First-principles data

Na₂CaCdF₆ [#14] by r2SCAN meta-GGA → minimum Cd–F interatomic distance 2.21 angstrom, minimum Ca–F interatomic distance 2.23 angstrom, minimum Na–F interatomic distance 2.26 angstrom